1. CCCHCHCHCC on the (110) surface of molybdenum: rev-vdW-DF2 smallest bond length between C of the adsorbate and Mo of the surface 2.02 Å, longest C–C bond in the adsorbed species 1.43 Å
2. HCOOH adsorbate on a bare β-Mo2N(001) slab, intact molecule, surface coverage 0.69 nm^-2: r2SCAN+rVV10 (remark: the surface is metastable, as it has a lower form) shortest C_ads–Mo_surf bond distance 2.26 Å, shortest O_ads–Mo_surf bond distance 2.19 Å, maximum adsorption-induced C–O bond length change 0.200 Å, maximum adsorption-induced C–H bond length change 0.004 Å, maximum adsorption-induced O–H bond length change 0.000 Å